DFT results

r²SCAN+rVV10 predicts that a shorted capacitor of polar (Pca21) Hf0.5Zr0.5O2 (001) between Rh(111) electrodes (8 cation planes thick, ordered alloy, fcc Rh strained to fit the film, abrupt single-domain model, polarization counted from cubic fluorite, planes counted from the interface that the polarization points away from) (remark: not checked against measurements; the electrode is strained by up to 5.4%) has a DOS at the Fermi level in cation layer 1 of 0.044 per eV per cation, a DOS at the Fermi level in cation layer 2 of 0.0027 per eV per cation, a DOS at the Fermi level in cation layer 3 of 0.00020 per eV per cation, a DOS at the Fermi level in cation layer 4 of 1.4e-05 per eV per cation, a DOS at the Fermi level in cation layer 5 of 3.4e-05 per eV per cation and a DOS at the Fermi level in cation layer 6 of 0.00045 per eV per cation.

HSE06-D3//r²SCAN+rVV10 gives Hf(MeCp)2Me(OMe) adsorbed on hydroxylated monoclinic HfO2(-111), with 2.3 terminal OH and 2.3 bridging OH per nm² (0.76 intact molecules per nm²) (remark: not checked against measurements) an electronic adsorption energy ΔE_ads, exothermic negative of -1.71 eV.

optB88-vdW//rev-vdW-DF2 gives COOH* dissociation to CO* + OH* on β-Mo2N(001) (Mo/N termination) (remark: the same calculation in rev-vdW-DF2 missed its lab check) a barrier height from the adsorbed reactant to the transition state of 0.13 eV.

ωB97M-V//r²SCAN+rVV10 gives the reaction Ga(TMEDA)* + 3 F* → Ga vacancy + GaF3(TMEDA)(g) (TMEDA = tetramethylethylenediamine) at a top Ga atom (originally bonded to 5 F) on GaF3(01-12) at its fivefold site (2.01 nm² cell) (remark: not checked against measurements) a desorption energy (E_des) of the etch product of 5.58 eV.

r²SCAN with HSE06 band edges gives an Al substitutional on Ge in rutile GeO2 in P42/mnm (atoms exchanged with reservoirs of the pure elements) (remark: not checked against measurements) a formation energy ΔEf with the Fermi level at the center of the bandgap of -3.00 eV and a most stable charge state with the Fermi level at midgap of -1 e.

PBEsol (partly with r²SCAN force constants) + T-matrix and Boltzmann transport predicts that Sn on Ga's site in ZnInGaO4 in R3m (ordered model, charge +1, no free-carrier scattering, 1e20 defects/cm³) (remark: the same calculation in r2SCAN missed its lab check on dopants that give free carriers; the defect's scattering is probably a little low; the real, disordered material conducts heat much less well) has a mean phonon-defect scattering rate τ⁻¹ at a frequency of 0.5 THz of 0.0066 ns⁻¹, a mean phonon-defect scattering rate τ⁻¹ at a frequency of 1 THz of 0.11 ns⁻¹, a mean phonon-defect scattering rate τ⁻¹ at a frequency of 1.5 THz of 0.71 ns⁻¹, a mean phonon-defect scattering rate τ⁻¹ at a frequency of 2 THz of 2.7 ns⁻¹, a mean phonon-defect scattering rate τ⁻¹ at a frequency of 3 THz of 23 ns⁻¹ and a mean phonon-defect scattering rate τ⁻¹ at a frequency of 4 THz of 38 ns⁻¹.

HSE06 + Boltzmann transport with a constant mean free path gives ScRuSi in Pnma (r2SCAN structure, axes b < a < c) (remark: the same calculation in r2SCAN missed its lab check; so anisotropic that a polycrystal's value can lie far from the mean) an apparent carrier conc. n_Hall at 295 K (from magnitude of avg. RH) of 1.37 ×10²² cm⁻³ and a Hall mobility μH at 295 K per nanometer of mean free path of 3.26 cm²/Vs.

harmonic transition-state theory on optB88-vdW//rev-vdW-DF2 predicts that the reaction PF* → F* + P* on Al/Co-terminated CoAl(110) (remark: the same calculation in rev-vdW-DF2 missed its lab check on barriers; the saddle is mainly another motion than the bond's breaking) has a log₁₀ of the forward rate constant kf (s⁻¹) at 200 °C of 11.2, a log₁₀ of the forward rate constant kf (s⁻¹) at 300 °C of 11.4, a log₁₀ of the forward rate constant kf (s⁻¹) at 400 °C of 11.6 and a common logarithm of the rate constant of the back reaction in s⁻¹ per site, at 300 °C and unit coverages of 6.6.

CCSD(T)//ωB97X-D3(BJ) predicts that gaseous IrI3 (name: iridium triiodide) (remark: not checked against measurements; includes a large, rough spin-orbit shift; a ground state's spin is unsure) has a vertical IP of 8.16 eV.

transition-state theory on optB88-vdW//r²SCAN+rVV10 gives the reaction [C12H28NSi]* + HfCl4 → Cl* + [C12H28NSi]HfCl3* at a full inhibitor layer of (dimethylamino)dimethyl(octyl)silane (bound by SiMe2(nOct)(NMe2) → SiC12H28N* + ½ H2; 1.3 per nm²) on clean (111) surface of copper (1.48 nm² supercell, gas pressure 10 Pa) (remark: not checked against measurements; the product can fall back, so it assumes a further step that takes 1 s; with estimated vibrations) a base-10 logarithm of the per-site net rate in s⁻¹ at 150 °C, assuming no competing reactions of -16.8, a base-10 logarithm of the per-site net rate in s⁻¹ at 250 °C, assuming no competing reactions of -15.9 and a base-10 logarithm of the per-site net rate in s⁻¹ at 350 °C, assuming no competing reactions of -15.3.

PBEsol on HSE06 geometries predicts that substitutional Zn neighboring substitutional Ge in diamond cubic Si (charge -1, spin 1/2, about Cs symmetry, nucleus: Si with 4 Si at 2.35 to 2.36 Å, 3.81 Å from the atom with the most spin) (remark: sensitive to the k-mesh) has a N↑ − N↓ in the atom's Voronoi cell of 0.029 electrons.

ωB97M-V//ωB97X-D3(BJ) gives gaseous Mo(NtBu)Br (name: bromo(tert-butylimido)molybdenum) a ground-state multiplicity of 4.

r²SCAN on r²SCAN+rVV10 geometries predicts that the reaction Si-Si + HF → Si-F + H-Si of one molecule with one Si-Si bond in a-Si:H with 10 at.% H (H12Si108 model) (selected typical bond: 2.37 Å, target Si coordination: 4 Si, leaving Si coordination: 4 Si, angles to the bond at the leaving atom: 90°, 96°, 116°) (remark: barely checked against measurements; a learned potential made the glass; probably about 0.2 eV too low, to judge by coupled cluster on molecules; the highest of 2 saddles) has an ETS − E(lowest state of the molecule beside the bond) of 0.34 eV.

r²SCAN+rVV10 gives one Co atom on free-standing graphene with a single C vacancy, at 6% biaxial tension (remark: not checked against measurements; leaving the opening costs more) a cross-layer diffusion barrier starting at the landing site of 1.21 eV.

rev-vdW-DF2 predicts that an ordered monolayer of the phosphonic acid C11H25O3P (R-PO(OH)2 → RPO3H* + H*, R = undecyl, H* on a surface anion) on bare (111)-oriented Cu2O surface (coverage 3.23 molecules nm⁻², 1 per surface cell) (remark: this kind of calculation missed its lab check; a non-stoichiometric surface may be more stable; includes a rearrangement of the surface) has a film thickness from the topmost atom of the uncoated substrate to the topmost atom of the monolayer, ignoring hydrogen of 11.7 Å.

LAK on r²SCAN geometries predicts that Si (Fd-3m) with N on 0.781% of the Si sites (3.9×10²⁰ cm⁻³) (periodic array of neutral dopants, at the undoped r2SCAN lattice, site symmetry 3m, no spin-orbit coupling) (remark: not checked against measurements; another form is close in energy, and other methods may prefer it) has a host-core-aligned shift of the valence band maximum (VBM) with doping of -0.006 eV, a spectral weight retained by the valence band edge of 92 %, a N-projected weight of the valence-band edge of 0.9 %, a VBM spin splitting (minority − majority) of -0.010 eV, an energy shift of the bottom of the conduction band on doping, with the cores of the host atoms lined up of -0.043 eV and an unfolded spectral weight of the conduction band minimum of 52 %.

DFT (PBEsol) predicts that the RP-type layered perovskite Ba2HfO4 (cell and ions fully relaxed at 0 GPa, I4/mmm, Ruddlesden-Popper prototype axes ordered a ≤ b) (remark: the same calculation in r2SCAN+rVV10 missed its lab check) has a frequency of the soft mode polarized along a of 94 1/cm, a frequency of the soft mode polarized along b of 94 1/cm, a frequency of the c-polarised soft phonon of 138 1/cm, a soft-mode share of the a-axis lattice permittivity of 0.62, a proportion of the ionic dielectric response along b arising from the soft phonon of 0.62 and a Δε_soft/ε_ion along c of 0.36.

transition-state theory with Eckart tunneling on ωB97M-V//ωB97X-D3(BJ) predicts that the gas-phase abstraction HfCl4 + SiCl3 → HfCl3 + SiCl4 (remark: not checked against measurements; strong spin-orbit coupling is left out) has a high-pressure-limit log₁₀(reaction efficiency per collision) at 100 °C of -10.0, a high-pressure-limit log₁₀(reaction efficiency per collision) at 200 °C of -9.1, a high-pressure-limit log₁₀(reaction efficiency per collision) at 300 °C of -8.4 and a high-pressure-limit log₁₀(reaction efficiency per collision) at 400 °C of -8.0.

CCSD(T)//ωB97X-D3(BJ) predicts that the gas-phase dissociation As(tBu)Cl2 → AsCl2 + tBu (remark: not checked against measurements) has a D_0 of 2.56 eV.

DFT-LDA gives aluminum-doped monoclinic Hf0.5Zr0.5O2, S.G. P21/c, 6.25% cation-site doping, O-site vacancies 1.56% compensating and 1.56% uncompensated (cell and ions relaxed to zero stress, single Hf15Zr15Al2O62 SQS cell) (remark: not checked against measurements) a pseudocubic lattice parameter, shortest axis of 5.049 Å, a pseudocubic lattice parameter bpc, with apc ≤ bpc ≤ cpc of 5.123 Å and a longest pseudocubic lattice parameter of 5.207 Å.

optB88-vdW//rev-vdW-DF2 predicts that the reaction SiCl3N(CH3)2* → SiCl2N(CH3)2* + Cl* on Si/Ti-terminated C54-TiSi2(131) (axes a < b < c) (remark: the same calculation in rev-vdW-DF2 missed its lab check) has a barrier height from the adsorbed reactant to the transition state of 0.18 eV and a transition-state energy referenced to the vapour-phase reactant of -1.13 eV.

r²SCAN+rVV10 gives wz-AlN with a cation-site Sc concentration of 16.7% (film orientation (0001), -2% biaxial strain, single quasi-random Al40Sc8N48 supercell, lowest unconstrained path located for switching 48 formula units) (remark: not checked against measurements) a ferroelectric switching energy barrier of 87.0 meV per formula unit.

HSE06+rVV10 on r²SCAN+rVV10 geometries gives single Ir atom on suspended graphene with one C vacancy and N substituted at all 3 rim sites (remark: the same calculation in r2SCAN+rVV10 missed its lab check) a −ΔE_ads at the most stable site, relative to the free atom of 3.99 eV, an energy at the penetration transition state, referenced to the free atom of -1.77 eV, an energy at the most stable site relative to an adatom on the pristine sheet of -2.82 eV and an energy relative to an adatom on the pristine sheet at the transition state for passing through of -0.59 eV.

LDA on r²SCAN+rVV10 geometries gives strontium substituted on the zirconium site at the 180° domain wall on (010) in ferroelectric Pca2_1 ZrO2 (same tetragonal distortion in both domains, no polar-layer offset, q = -2, defect at nonpolar parent coordinates (0, 0, 0), 54 Å² of DW per defect) (remark: not checked against measurements; the periodic cell distorts the wall's potential step; uncorrected for its images' field, which can attract the wall) an absolute domain-to-domain energy difference of the defect of 0.001 eV.

r²SCAN+rVV10//rev-vdW-DF2 predicts that the decomposition of surface-bound Al(CH3)Cl2 to surface-bound AlCl2 and CH3 on aluminum-terminated RuAl(100) (remark: the same calculation in rev-vdW-DF2 missed its lab check) has a barrier height from the adsorbed reactant to the transition state of 1.33 eV and a transition-state energy referenced to the vapour-phase reactant of -0.99 eV.

HSE06 on r²SCAN geometries gives a Zn atom (bonded to 4 O at 1.93 to 2.04 Å) in amorphous Ga-Zn oxide (Ga:Zn = 1:1) (defect-free, quenched sample 2) (remark: such values missed their lab check; a learned potential made the glass) a ⁶⁷Zn quadrupolar coupling constant C_Q of 13.4 MHz.

r²SCAN+rVV10 predicts that the band of the O-H stretch of weakly hydrogen-bonded OH bonded to three Mg (3 modes per cell) at the reacting site after the step O-H* + SiMe3(NMe2) → O-SiMe3* + HNMe2 on hydroxylated MgO(111), with 13.1 bridging OH per nm² (simulation cell of 0.9 nm²) (remark: not checked against measurements; the product may have lower forms) has an out-of-plane IR intensity per cell of 80 km/mol.

B2GP-PLYP-D3(BJ)//ωB97X-D3(BJ) predicts that the gas-phase dissociative electron attachment e⁻ + GaCl2(OSiMe3) → GaCl(OSiMe3)⁻ + Cl (remark: not checked against measurements) has a thermochemical onset at 0 K of 1.37 eV.

HSE06 hybrid DFT predicts that (CH3)_N in free-standing monolayer h-BN has a stable charge state at midgap Fermi level of 0.00 e and an only stable charge state q of 0.00 e.

PBE0-D3(BJ)//ωB97X-D3(BJ) predicts that FeI(CO)2⁻ formation through loss of neutral CO in DEA to gaseous FeI(CO)3 (remark: not checked against measurements; the double hybrid and the other functionals disagree; a ground state's spin is unsure) has a thermochemical onset at 0 K of -1.26 eV.

transition-state theory on r²SCAN+rVV10 predicts that the reaction Mo(NMe2)4 → C8H23MoN4* + H* (by C-H scission, on the surface's metal atoms; Mo(NMe2)4 = tetrakis(dimethylamido)molybdenum) at a full inhibitor layer of bis(dimethylamino)dimethylsilane (bound by SiMe2(NMe2)2 → SiC4H12N* + C2H6N*; 1.1 per nm²) on clean (100)-oriented TiN surface (1.78 nm² supercell, gas pressure 10 Pa) (remark: not checked against measurements; its electronic state is in doubt; with estimated vibrations) has an Ea(from adsorbed state, 250 °C) in the Arrhenius rate law of 1.68 eV, a log10 of the prefactor of the reaction from the adsorbed state in s⁻¹ at 250 °C of 8.0, a log10[k(250 °C)/s⁻¹] for the adsorbed precursor state reacting of -8.1 and a log10 of the fraction of impinging molecules that react at 250 °C of -20.5.

transition-state theory on PBEsol predicts that a single Al adatom at an A step (with a square microfacet) of Ru(0001) (remark: the same calculation in r2SCAN+rVV10 missed its lab check on barriers) has a jump rate per path parallel to the step at its foot, 25 °C of 50 s⁻¹, a jump rate per path parallel to the step at its foot, 100 °C of 8600 s⁻¹, a jump rate per path parallel to the step at its foot, 250 °C of 3e+06 s⁻¹ and a jump rate per path parallel to the step at its foot, 400 °C of 7.7e+07 s⁻¹.